Compound & Symmetry & Method & Calculated energy gap [eV] & experimental value \\
\hline
InTaS$_2$ & P$\bar{6}$m2, hexagonal & r2SCAN+rVV10 & 0.00 & - \\
cubic SrSnO3 & Pm-3m & HSE & 3.15 & SrSnO3 (orthorhombic, Pnma): optical gap 3.88 eV (powder, UV-Vis reflectance) \\